Computed values

| crystal | system | theory | remark | lowest formation energy plus long-range migration barrier (charge +2) [eV] |
|---|---|---|---|---|
| V_O defect in amorphous InGaZnO4 generated with a cooling rate of 3 K/ps | simulation cell of 168 atoms, sample ID 3, Fermi level at the conduction band bottom, energies vs. ½O2 | HSE06 | a learned potential made the glass; not checked against measurements | 3.51 |